Sb3Sc4Se (Cmmm); PBEsol+SOC; plasma frequency 3.6 eV; rms electron speed at EF 0.61 ×10⁶ m/s; total density of states at EF (spin up + spin down) 0.31 per eV per atom; electron–phonon coupling constant λ 0.21; transport EPC parameter 0.26; phonon energy ħω where cumulative λtr(ω) reaches λtr/2 21 meV